Simulation summary

crystal, case, method, remark, result
OH-terminated α-cristobalite SiO2(101) bearing 4.9 single Si–OH groups per square nanometer, "C atom (in C10H24MoN3; bonded to N and 3 C; one of 2 alike) of the adsorbed product of the step O-H* + Mo(NtBu)2(NMe2)2 → O-Mo(NtBu)2(NMe2)* + HNMe2, coverage 0.61 per nm²", PBEsol ΔSCF on r2SCAN+rVV10 geometries, not checked against measurements; the product may have lower forms, core-level C 1s binding-energy shift (relative to C bonded to N and 3 C in gaseous Mo(NtBu)2(NMe2)2) 0.21 eV
adsorbate-free Ru(0001), "C atom (in C3H9Si; bonded to 3 H and Si, and to Ru of the surface; one of 2 alike) of reacted SiMe3Cl (split into C3H9Si (on Ru) and Cl (on Ru)), coverage 0.99 per nm²", PBEsol ΔSCF on r2SCAN+rVV10 geometries, not checked against measurements; other products may be lower, "core-level C 1s binding-energy shift (relative to C bonded to 3 H and Si in gaseous SiMe3Cl, after adding the adsorbate-free surface's work function) -1.38 eV"
a-HfO2 functionalized with OH at 6.7 groups/nm², "C atom (bonded to H and 2 C; one of 5 alike) of intact adsorbed aniline, coverage 0.84 per nm²", r2SCAN ΔSCF on r2SCAN+rVV10 geometries, "not checked against measurements; one small patch, and a learned potential made the glass", "core-level C 1s binding-energy shift (relative to C bonded to H and 2 C in gaseous aniline, 1.39 and 1.40 Å from its heavy neighbours) -0.40 eV; initial-state part of the C 1s shift (relative to C bonded to H and 2 C in gaseous aniline, 1.39 and 1.40 Å from its heavy neighbours) 0.66 eV; final-state (screening) part of the C 1s shift (relative to C bonded to H and 2 C in gaseous aniline, 1.39 and 1.40 Å from its heavy neighbours) -1.06 eV"
adsorbate-free Mo(110), "C atom (bonded to 3 H and Pt, and to Mo of the surface) of intact adsorbed Pt(MeCp)Me3, coverage 0.89 per nm²", RPBE ΔSCF on r2SCAN+rVV10 geometries, "not checked against measurements; partly dissociated, with a bond stretched by over 18%", "core-level C 1s binding-energy shift (relative to C bonded to 3 H and Pt in gaseous Pt(MeCp)Me3, after adding the adsorbate-free surface's work function) -1.05 eV"
"Si(100)-p(2×2) (clean, buckled dimers)", "C atom (bonded to H and 2 C, and to Si of the surface) of intact adsorbed CoCp(CO)2, coverage 0.85 per nm²", HSE06 ΔSCF on r2SCAN+rVV10 geometries, "not checked against measurements; partly dissociated, with a bond stretched by over 18%", "core-level C 1s binding-energy shift (relative to C bonded to H, 2 C and Co in gaseous CoCp(CO)2) -1.44 eV"
a-Al2O3 functionalized with OH at 7.2 groups/nm², "C atom (bonded to 2 N, and to Al of the surface) of intact adsorbed 1,3-dimethylimidazol-2-ylidene, coverage 0.90 per nm²", PBEsol ΔSCF on r2SCAN+rVV10 geometries, "not checked against measurements; one small patch, and a learned potential made the glass; the surface is metastable, as it has a lower form", core-level C 1s binding-energy shift (relative to C bonded to 2 N in gaseous IMe) 1.18 eV